At the AM05 level, SrC2 (space group P-1) (started as P-1 (form 2)) (remark: doubtful: it includes the strain energy of another functional's geometry) shows an E − E(P-1, form 1) of -0.020 meV atom⁻¹.